When electrons in BaCa2MgSi2O8 in P-3m1 is calculated with r2SCAN+SOC, the Seebeck coefficient at 900 K (doping 1e+18 per cm³) is -542 μV/K, the Seebeck coefficient at 900 K (doping 1e+19 per cm³) is -346 μV/K, the Seebeck coefficient at 900 K (doping 1e+20 per cm³) is -168 μV/K and the Seebeck coefficient at 900 K (doping 1e+21 per cm³) is -96 μV/K.

We ran r2SCAN+SOC on electrons in LiClO4 in Pnma and found that its Seebeck coefficient at 900 K (doping 1e+18 per cm³) is -625 μV/K, its Seebeck coefficient at 900 K (doping 1e+19 per cm³) is -428 μV/K, its Seebeck coefficient at 900 K (doping 1e+20 per cm³) is -237 μV/K and its Seebeck coefficient at 900 K (doping 1e+21 per cm³) is -92 μV/K.

We ran HSE06+SOC on p-type transport in AgFO₂Sr₂ in R3̄m and found that its Seebeck coefficient at 900 K (doping 1e+18 per cm³) is 827 μV/K, its Seebeck coefficient at 900 K (doping 1e+19 per cm³) is 629 μV/K, its Seebeck coefficient at 900 K (doping 1e+20 per cm³) is 430 μV/K and its Seebeck coefficient at 900 K (doping 1e+21 per cm³) is 228 μV/K.

When holes in rhombohedral B4C in R-3m is calculated with HSE06+SOC, the Seebeck coefficient at 900 K (doping 1e+18 per cm³) is 764 μV/K, the Seebeck coefficient at 900 K (doping 1e+19 per cm³) is 566 μV/K, the Seebeck coefficient at 900 K (doping 1e+20 per cm³) is 368 μV/K and the Seebeck coefficient at 900 K (doping 1e+21 per cm³) is 173 μV/K.

When electrons in Th2N2Te in I4/mmm is calculated with r2SCAN+SOC, the Seebeck coefficient at 900 K (doping 1e+18 per cm³) is -815 μV/K, the Seebeck coefficient at 900 K (doping 1e+19 per cm³) is -616 μV/K, the Seebeck coefficient at 900 K (doping 1e+20 per cm³) is -418 μV/K and the Seebeck coefficient at 900 K (doping 1e+21 per cm³) is -221 μV/K.

We ran HSE06+SOC on p-type transport in C₃Ca₃N₃Rh in P6₃/m and found that its Seebeck coefficient at 900 K (doping 1e+18 per cm³) is 666 μV/K, its Seebeck coefficient at 900 K (doping 1e+19 per cm³) is 605 μV/K, its Seebeck coefficient at 900 K (doping 1e+20 per cm³) is 408 μV/K and its Seebeck coefficient at 900 K (doping 1e+21 per cm³) is 205 μV/K.

We ran HSE06+SOC on electron carriers in Br₂Hg in P3̄m1 and found that its Seebeck coefficient at 900 K (doping 1e+18 per cm³) is -468 μV/K, its Seebeck coefficient at 900 K (doping 1e+19 per cm³) is -274 μV/K and its Seebeck coefficient at 900 K (doping 1e+20 per cm³) is -115 μV/K.

When p-type transport in Ca₂GaS₅Sc in Cmc2₁ is calculated with HSE06+SOC, the Seebeck coefficient at 900 K (doping 1e+18 per cm³) is 718 μV/K, the Seebeck coefficient at 900 K (doping 1e+19 per cm³) is 520 μV/K, the Seebeck coefficient at 900 K (doping 1e+20 per cm³) is 326 μV/K and the Seebeck coefficient at 900 K (doping 1e+21 per cm³) is 154 μV/K.

We ran r2SCAN+SOC on electron carriers in As₄Ba₃Zn₂ in C2/m (remark: The undoped crystal's own electrons and holes change the coefficient by 10 μV/K or more up to 10²⁰ per cm³ at 300 K, up to 10²⁰ at 600 K and up to 10²⁰ at 900 K, and the second set's often at heavier doping and lower temperature too. Those values hang on the overlap, and on giving electrons and holes the same relaxation time. r2SCAN can close a real gap. HSE06 gives these bands no gap) and found that its Seebeck coefficient at 900 K (doping 1e+18 per cm³) is -16 μV/K, its Seebeck coefficient at 900 K (doping 1e+19 per cm³) is -18 μV/K, its Seebeck coefficient at 900 K (doping 1e+20 per cm³) is -31 μV/K and its Seebeck coefficient at 900 K (doping 1e+21 per cm³) is -35 μV/K.

We ran r2SCAN+SOC on p-type transport in InLaO₃ in P6₃/mmc and found that its Seebeck coefficient at 900 K (doping 1e+18 per cm³) is 904 μV/K, its Seebeck coefficient at 900 K (doping 1e+19 per cm³) is 706 μV/K, its Seebeck coefficient at 900 K (doping 1e+20 per cm³) is 507 μV/K and its Seebeck coefficient at 900 K (doping 1e+21 per cm³) is 308 μV/K.

When electrons in CaZrO3 in R3c is calculated with HSE06+SOC, the Seebeck coefficient at 900 K (doping 1e+18 per cm³) is -807 μV/K, the Seebeck coefficient at 900 K (doping 1e+19 per cm³) is -609 μV/K, the Seebeck coefficient at 900 K (doping 1e+20 per cm³) is -411 μV/K and the Seebeck coefficient at 900 K (doping 1e+21 per cm³) is -223 μV/K.

When p-type transport in C₁₀H₁₄CuIS₂ in C2/m is calculated with HSE06+SOC (remark: The holes are so heavy that they may hop rather than move in bands, which the calculation assumes), the Seebeck coefficient at 900 K (doping 1e+18 per cm³) is 721 μV/K, the Seebeck coefficient at 900 K (doping 1e+19 per cm³) is 523 μV/K, the Seebeck coefficient at 900 K (doping 1e+20 per cm³) is 323 μV/K and the Seebeck coefficient at 900 K (doping 1e+21 per cm³) is 112 μV/K.

We ran HSE06+SOC on electrons in Ca2SnO2S2 in C2/m and found that its Seebeck coefficient at 900 K (doping 1e+18 per cm³) is -737 μV/K, its Seebeck coefficient at 900 K (doping 1e+19 per cm³) is -539 μV/K, its Seebeck coefficient at 900 K (doping 1e+20 per cm³) is -341 μV/K and its Seebeck coefficient at 900 K (doping 1e+21 per cm³) is -148 μV/K.

We ran r2SCAN+SOC on electron carriers in ordered Hg₀.₅Cd₀.₅Te in R3m (remark: The undoped crystal's own electrons and holes change the coefficient by 10 μV/K or more up to 10¹⁸ per cm³ at 600 K and up to 10¹⁹ at 900 K, and the second set's often at heavier doping and lower temperature too. Those values hang on the gap, and on giving electrons and holes the same relaxation time. r2SCAN can close a real gap. HSE06 gives these bands a gap of 0.32 eV) and found that its Seebeck coefficient at 900 K (doping 1e+18 per cm³) is -71 μV/K and its Seebeck coefficient at 900 K (doping 1e+19 per cm³) is -97 μV/K.

When electron carriers in In₆MoO₁₂ in R3̄ is calculated with HSE06+SOC, the Seebeck coefficient at 900 K (doping 1e+18 per cm³) is -799 μV/K, the Seebeck coefficient at 900 K (doping 1e+19 per cm³) is -601 μV/K, the Seebeck coefficient at 900 K (doping 1e+20 per cm³) is -402 μV/K and the Seebeck coefficient at 900 K (doping 1e+21 per cm³) is -202 μV/K.

When electrons in Li2B10H10 in P6422 is calculated with HSE06+SOC, the Seebeck coefficient at 900 K (doping 1e+18 per cm³) is -754 μV/K, the Seebeck coefficient at 900 K (doping 1e+19 per cm³) is -556 μV/K, the Seebeck coefficient at 900 K (doping 1e+20 per cm³) is -357 μV/K and the Seebeck coefficient at 900 K (doping 1e+21 per cm³) is -161 μV/K.

We ran HSE06+SOC on p-type transport in ordered GeTe₀.₂₅Se₀.₇₅ in Pmn2₁ and found that its Seebeck coefficient at 900 K (doping 1e+18 per cm³) is 404 μV/K, its Seebeck coefficient at 900 K (doping 1e+19 per cm³) is 470 μV/K, its Seebeck coefficient at 900 K (doping 1e+20 per cm³) is 284 μV/K and its Seebeck coefficient at 900 K (doping 1e+21 per cm³) is 119 μV/K.

When electron carriers in KNaTeO₃·3H₂O in P31c is calculated with HSE06+SOC, the Seebeck coefficient at 900 K (doping 1e+18 per cm³) is -739 μV/K, the Seebeck coefficient at 900 K (doping 1e+19 per cm³) is -541 μV/K, the Seebeck coefficient at 900 K (doping 1e+20 per cm³) is -342 μV/K and the Seebeck coefficient at 900 K (doping 1e+21 per cm³) is -142 μV/K.

When electrons in SrTeO3 in P21/c is calculated with r2SCAN+SOC, the Seebeck coefficient at 900 K (doping 1e+18 per cm³) is -696 μV/K, the Seebeck coefficient at 900 K (doping 1e+19 per cm³) is -498 μV/K, the Seebeck coefficient at 900 K (doping 1e+20 per cm³) is -301 μV/K and the Seebeck coefficient at 900 K (doping 1e+21 per cm³) is -122 μV/K.

We ran r2SCAN+SOC on electron carriers in AgBF₄ in Pnma and found that its Seebeck coefficient at 900 K (doping 1e+18 per cm³) is -575 μV/K, its Seebeck coefficient at 900 K (doping 1e+19 per cm³) is -378 μV/K and its Seebeck coefficient at 900 K (doping 1e+20 per cm³) is -190 μV/K.

We ran r2SCAN+SOC on electrons in Ba3(PSe4)(PO4) in P-1 and found that its Seebeck coefficient at 900 K (doping 1e+18 per cm³) is -628 μV/K, its Seebeck coefficient at 900 K (doping 1e+19 per cm³) is -430 μV/K, its Seebeck coefficient at 900 K (doping 1e+20 per cm³) is -233 μV/K and its Seebeck coefficient at 900 K (doping 1e+21 per cm³) is -50 μV/K.

When electron carriers in BiCdClO₂ in P2₁/m is calculated with r2SCAN+SOC, the Seebeck coefficient at 900 K (doping 1e+18 per cm³) is -679 μV/K, the Seebeck coefficient at 900 K (doping 1e+19 per cm³) is -481 μV/K, the Seebeck coefficient at 900 K (doping 1e+20 per cm³) is -288 μV/K and the Seebeck coefficient at 900 K (doping 1e+21 per cm³) is -122 μV/K.

When electron carriers in Ba₃CaO₆Sn₂ in P3̄m1 is calculated with r2SCAN+SOC, the Seebeck coefficient at 900 K (doping 1e+18 per cm³) is -716 μV/K, the Seebeck coefficient at 900 K (doping 1e+19 per cm³) is -518 μV/K, the Seebeck coefficient at 900 K (doping 1e+20 per cm³) is -325 μV/K and the Seebeck coefficient at 900 K (doping 1e+21 per cm³) is -158 μV/K.

When electrons in SrCa2O3 in P-3m1 is calculated with r2SCAN+SOC, the Seebeck coefficient at 900 K (doping 1e+18 per cm³) is -668 μV/K, the Seebeck coefficient at 900 K (doping 1e+19 per cm³) is -470 μV/K, the Seebeck coefficient at 900 K (doping 1e+20 per cm³) is -275 μV/K and the Seebeck coefficient at 900 K (doping 1e+21 per cm³) is -106 μV/K.